Calculated properties

Sc12Ni6In (Im-3) was studied in r²SCAN, where its enthalpy of formation equals -0.38 eV per atom.

Within r2SCAN+rVV10, C6H4B2O4 (Pbca) is found to have an enthalpy of formation of -0.63 eV per atom.

ZrVB₃ (Cmcm) was studied in r²SCAN, where its enthalpy of formation equals -0.89 eV per atom.

Zr₂CSb (R3̄m) was studied in r²SCAN, where its enthalpy of formation equals -0.83 eV per atom.

Nb3Si(PO4)6 (R3) was studied in r²SCAN, where its enthalpy of formation equals -2.59 eV per atom.

CrNbSe₄ (P6̄m2) was studied in r2SCAN+rVV10, where its enthalpy of formation equals -0.76 eV per atom.

Within r²SCAN, V₈Mo₃ (C2/m) is found to have an enthalpy of formation of -0.08 eV per atom.

Within r²SCAN, FeAlGe (P4/nmm) is found to have an enthalpy of formation of -0.10 eV per atom.

Y₃Rh₂IrZn₃ (P6̄2m) was studied in r²SCAN, where its enthalpy of formation equals -0.72 eV per atom.

ordered Hf₀.₅Ti₀.₅Al₂ (F4̄3m) was studied in r²SCAN, where its enthalpy of formation equals -0.44 eV per atom.

CeTc4P2 (Cmmm) was studied in r²SCAN, where its enthalpy of formation equals -0.80 eV per atom.

Within r²SCAN, Ce₂SnS₅ (Pbam) is found to have an enthalpy of formation of -1.72 eV per atom.

Ba2SrZn3 (P4/mmm) was studied in r²SCAN, where its enthalpy of formation equals -0.16 eV per atom.

Within r2SCAN+rVV10, Cs6AmS4 (P63mc) is found to have an enthalpy of formation of -1.44 eV per atom.

Within r2SCAN+rVV10, BaVSe3 (P21/m) is found to have an enthalpy of formation of -1.46 eV per atom.

ZrTi2CuN (P4/mmm) was studied in r²SCAN, where its enthalpy of formation equals -0.85 eV per atom.

Within r²SCAN, La₅ZnSi₂ (I4/mcm) is found to have an enthalpy of formation of -0.51 eV per atom.

KMn₅Cl₁₂ (P2₁/m) was studied in r2SCAN+U+rVV10, where its enthalpy of formation equals -1.59 eV per atom.

Within r²SCAN, Mg₂CoRuAs₂ (Ibam) is found to have an enthalpy of formation of -0.40 eV per atom.

Within r²SCAN, MgMnGe (Pnma) is found to have an enthalpy of formation of -0.27 eV per atom.

Cs3Mn2InCl9 (P-3m1) was studied in r2SCAN+U+rVV10, where its enthalpy of formation equals -1.86 eV per atom.

Sr4SbBr5 (Immm) was studied in r2SCAN+rVV10, where its enthalpy of formation equals -2.12 eV per atom.

Within r²SCAN, LaCo2Al9 (P6/mmm) is found to have an enthalpy of formation of -0.42 eV per atom.

Within r²SCAN, Zr₂Ge (I4/mcm) is found to have an enthalpy of formation of -0.81 eV per atom.